Task: estimate the HSE06 result for Cd₂HgS₃ (Cc).
Answer: formation energy -0.60 eV/atom

Task: estimate the r2SCAN result for VHfB₄ (P6/mmm).
Answer: r2SCAN square-wire resistivity ρ (w = 8 nm, T = 300 K) 17.2 μΩ cm